PBEsol on r2SCAN geometries gives vacancy-mediated migration of La in orthorhombic TiSi2 [Cmcm] (on the Si site, paired with a V_Si, axes a < c < b) (remark: the same calculation in r2SCAN missed its lab check) a diffusion activation energy at constant vacancy concentration of 0.04 eV.
r2SCAN predicts that K migration by the vacancy mechanism in TaN [P-6m2] (on Ta's site, paired with a vacancy of Ta) (remark: this method missed its lab check; a structure wasn't relaxed in its final electronic state) has a diffusion activation energy at constant vacancy concentration of 2.91 eV.
r2SCAN predicts that Ti migration by the vacancy mechanism in NbB2 [P6/mmm] (on Nb's site, paired with a vacancy of Nb) (remark: this method missed its lab check; the ideal crystal is unstable in this method) has a diffusion activation energy at constant vacancy concentration of 6.07 eV.
r2SCAN predicts that vacancy-mediated migration of Au in hexagonal WC [P-6m2] (C-site substitutional–vacancy pair, vacancy also on the C site) (remark: this method missed its lab check; an upper bound) has a diffusion activation energy at constant vacancy concentration of 3.30 eV.